DFT results

| crystal | system | method | remark | result |
|---|---|---|---|---|
| initially clean bixbyite Y₂O₃(111) after adsorption of 0.5 HCl/nm² | 1.94 nm² cell | r²SCAN+rVV10 | from a provisional projection | ICOHP_avg,before of retained Y–O back bonds for surface Y that ends up bonded to 1 added Cl -4.04 eV; mean ICOHP of the intact Y–O back bonds after modification, for surface Y bonded to 1 added Cl -3.73 eV |
| a-HfO₂ (initially 6.7 OH/nm²) with 0.8 OH/nm² replaced by Br | 1.20 nm² cell | r²SCAN+rVV10 | from a provisional projection; one patch of a glass that a learned potential made | ICOHP_avg,before of retained Hf–O back bonds for surface Hf that ends up bonded to 1 added Br -4.06 eV; mean ICOHP of the intact Hf–O back bonds after modification, for surface Hf bonded to 1 added Br -4.26 eV |
| a-TiO₂(101) (a = anatase), initially bare, with 3.4 O per nm² each replaced by 2 Cl | 1.16 nm² cell | r²SCAN+rVV10 | from a provisional projection | ICOHP_avg,before of retained Ti–O back bonds for surface Ti that ends up bonded to 1 added Cl -4.18 eV; mean ICOHP of the intact Ti–O back bonds after modification, for surface Ti bonded to 1 added Cl -4.41 eV |
| structurally rearranged OH-functionalized amorphous InGaZnO₄ that has adsorbed 3.4 HCl molecules per square nanometer | 1.16 nm² cell | r²SCAN+rVV10 | a rebuilt layer, which a real surface needn't reach; from a provisional projection; one patch of a glass that a learned potential made | ICOHP_avg,before of retained Zn–O back bonds for surface Zn that ends up bonded to 1 added Cl -2.01 eV; mean ICOHP of the intact Zn–O back bonds after modification, for surface Zn bonded to 1 added Cl -1.79 eV |
| hydroxylated α-quartz SiO₂(0001) (9.7 geminal silanols/nm²) after adsorption of 2.8 HF/nm² | 1.44 nm² cell | r²SCAN+rVV10 | from a provisional projection | ICOHP_avg,before of retained Si–O back bonds for surface Si that ends up bonded to 1 added F -8.92 eV; mean ICOHP of the intact Si–O back bonds after modification, for surface Si bonded to 1 added F -9.12 eV |
| pristine monoclinic ZrO₂(-111) slab after adding 0.8 HF per nm² as adsorbate | 1.33 nm² cell | r²SCAN+rVV10 | from a provisional projection | ICOHP_avg,before of retained Zr–O back bonds for surface Zr that ends up bonded to 1 added F -4.45 eV; mean ICOHP of the intact Zr–O back bonds after modification, for surface Zr bonded to 1 added F -3.83 eV |
| fluorinated (110) face of rutile-phase SnO₂ carrying 4.7 terminal and 4.7 bridging fluorine atoms per square nanometer, after exchange of 0.8 oxygen atoms per square nanometer for 2 F apiece | 1.29 nm² cell | r²SCAN+rVV10 | a rebuilt layer, which a real surface needn't reach; from a provisional projection; sensitive to the slab's thickness | ICOHP_avg,before of retained Sn–O back bonds for surface Sn that ends up bonded to 1 added F -4.37 eV; mean ICOHP of the intact Sn–O back bonds after modification, for surface Sn bonded to 1 added F -4.54 eV |
| Al₂O₃ (amorphous, initially bare) after HF adsorption to a surface coverage of 14.4 per square nanometer | 1.11 nm² cell | r²SCAN+rVV10 | a rebuilt layer, which a real surface needn't reach; from a provisional projection; one patch of a glass that a learned potential made; the slab may be too thin | average ICOHP per intact Al–O backbond prior to modification, for raised surface Al coordinated to 2 added F -6.52 eV; bond-averaged ICOHP after modification between a lifted surface Al bound to 2 added F and the O neighbours to which it is still back-bonded -5.31 eV |
| a rearranged form of bare β-Ga2O3(010), after adsorbing 10.2 HF per nm² | 1.37 nm² cell | r²SCAN+rVV10 | a rebuilt layer, which a real surface needn't reach; from a provisional projection | ICOHP_avg,before of retained Ga–O back bonds for surface Ga that ends up bonded to 1 added F -5.11 eV; mean ICOHP of the intact Ga–O back bonds after modification, for surface Ga bonded to 1 added F -4.95 eV |
| initially clean bixbyite In₂O₃(111) after adsorption of 10.1 HBr/nm² | 1.78 nm² cell | r²SCAN+rVV10 | a rebuilt layer, which a real surface needn't reach; from a provisional projection | ICOHP_avg,before of retained In–O back bonds for surface In that ends up bonded to 1 added Br -3.78 eV; mean ICOHP of the intact In–O back bonds after modification, for surface In bonded to 1 added Br -3.43 eV |
| initially bare α-MoO3(010), after replacing 5.4 O per nm² by 2 F each | 1.29 nm² cell | r²SCAN+rVV10 | a rebuilt layer, which a real surface needn't reach; from a provisional projection; the slab may be too thin | average ICOHP per intact Mo–O backbond prior to modification, for raised surface Mo coordinated to 3 added F -5.96 eV; bond-averaged ICOHP after modification between a lifted surface Mo bound to 3 added F and the O neighbours to which it is still back-bonded -5.86 eV |
| hydroxylated h-La₂O₃(0001) (rearranged, surface OH) after OH → Br substitution at 10.0 nm⁻² | 1.20 nm² cell | r²SCAN+rVV10 | a rebuilt layer, which a real surface needn't reach; from a provisional projection | average ICOHP per intact La–O backbond prior to modification, for raised surface La coordinated to 5 added Br -3.29 eV; bond-averaged ICOHP after modification between a lifted surface La bound to 5 added Br and the O neighbours to which it is still back-bonded -4.89 eV |